First-principles data

Q: What does DFT (r2SCAN) give for Hf4Ti2Ga3C3 [C2/c]?
A: The nearest-neighbour Ti–C distance is 2.14 angstrom, the nearest-neighbour Hf–C distance is 2.25 angstrom and the nearest-neighbour Ti–Ga distance is 2.83 angstrom.

Task: estimate the r2SCAN+U result for Bi2NiSbO8 [Cmmm].
Answer: average Bader volume of Bi 13.7 Å^3, average Bader volume of Ni 9.6 Å^3, average Bader volume of Sb 9.4 Å^3 and average Bader volume of O 13.3 Å^3

Task: estimate the DFT (r2SCAN) result for Zn2(SeO3)F2 [Pnma].
Answer: average Bader volume of Zn 8.8 Å^3, average Bader volume of Se 14.2 Å^3, average Bader volume of O 13.1 Å^3 and average Bader volume of F 12.5 Å^3

Task: estimate the r2SCAN+U result for La2Ni2O5 [C2/c].
Answer: separation of the two highest valence bands in the VBM spin channel 0.22 eV